Calculated properties

cubic AlSb [No. 216], Bi-for-Al substitution by HSE06 → distance from the Bi atom to its nearest neighbour, Sb (charge +2) 2.88 Å, displacement of the Bi atom from the lattice site (charge +2) 0.11 Å, distance from the Bi atom to its nearest neighbour, Sb (charge +1) 2.93 Å, displacement of the Bi atom from the lattice site (charge +1) 0.04 Å